First-principles data

Within DFT-r2SCAN, Si on the In site (Si_In) (6-fold site) in Ni₃AgIn₂ (P6̄m2) (1 in 12) is found to have a lattice parameter a of 5.087 Å, a cell length c of 4.379 Å, an average distance from the dopant site to its 6 nearest neighbors of 2.403 Å and a volume change per atom of -1.364 %. Hg on the In site (Hg_In) in Pd₇In (Fm3̄m) (1 in 4) was studied in DFT-PBEsol, where its electronic DOS in a window of about ±0.4 eV centered on the Fermi energy equals 1.207 states/eV per atom. Ni₂AgIn₂ (P3m1) was studied in PET-OMat-S (machine-learned potential), where its G_Hill equals 31.13 GPa, its VRH-averaged elastic modulus E equals 84.17 GPa, its C11 equals 135.1 GPa, its C12 equals 86.99 GPa, its C13 equals 60.02 GPa and its C33 equals 169.1 GPa. TiNi₇ (P6̄m2) was studied in DFT-PBEsol, where its electronic DOS in a window of about ±0.4 eV centered on the Fermi energy equals 1.387 states/eV per atom, its spin polarisation in the vicinity of the Fermi level equals -23.41 % and its maximum atom-resolved spin moment equals 0.364 Bohr magnetons. Within PET-MAD-S 1.6 (machine-learned potential), GeGa2Te4 (I-4) is found to have a V/N of 34 A^3/atom. Within EAM (force field), Ag₃Cu₂Al₃ (R3m) is found to have a G_Hill of 34.45 GPa, a VRH-averaged elastic modulus E of 93.26 GPa, a C11 of 162.3 GPa, a C12 of 84.97 GPa, a C13 of 74.90 GPa and a C33 of 161.2 GPa. LuPd₄ (I4/m) was studied in BEEF-vdW (remark: doubtful: it includes the strain energy of another functional's geometry), where its heat of formation equals -0.6 eV atom⁻¹. A freestanding sheet of InSiTe₃ (C2/m) (2 layers) was studied in r2SCAN+D3(BJ), where its EA equals 4.5 eV.